Calculated properties

Compound & Case & Method & Remark & Result \\
\hline
glassy Si0.4286N0.5714 & Ni incorporated on the Si site, mean over sites & HSE & this method failed its lab check in oxides; a learned potential made the glass & U_eff (q = -2) 2.22 eV \\
amorphous Si2N2O & O vacancy, mean over sites & HSE & this method failed its lab check in oxides; a learned potential made the glass & U_eff (q = +1) -0.32 eV \\